Calculated properties

Formula & System & Theory & Remark & Electric quadrupole coupling constant C_Q of the O-17 nucleus [MHz] \\
\hline
a-GaZnO (Ga:Zn = 1:1) & O atom (bonded to 2 Ga and 1 Zn; 3.16 Å from the defect) at an O vacancy (charge +2; the missing O was bonded to 2 Ga and 1 Zn; nearest metals Ga at 2.0 Å, Ga at 2.1 Å, Zn at 2.1 Å, Ga at 2.2 Å and Ga at 3.2 Å) & HSE06 on r²SCAN geometries & such values missed their lab check; a learned potential made the glass; includes a lasting rearrangement of the glass & 5.28 \\
amorphous In-Ga oxide (In:Ga = 1:5) & O atom (bonded to 3 Ga; 3.86 Å from the defect) at an O vacancy with two H 3.9 and 4.1 Å away (charge 0; as two H on metals; the missing O was bonded to 3 Ga; the metals nearest to the vacant site are Ga at 2.1 Å, Ga at 2.1 Å, Ga at 2.8 Å, Ga at 2.9 Å and Ga at 2.9 Å) & LAK on r²SCAN geometries & such values missed their lab check; a learned potential made the glass; includes a lasting rearrangement of the glass & 4.78 \\